Calculated properties

According to r2SCAN meta-GGA, Na2MgIn4 [R-3m] has a density of 4.88 g/cm³, a cohesive energy of 2.03 eV/atom and a states at Fermi level of 0.352 per eV per atom.